Computed values

Calculations on gaseous W(CO)4(NH3) (name: amminetetracarbonyltungsten) with ωB97X-D3(BJ) yield a ∠(C–W–N)_max of 158 deg.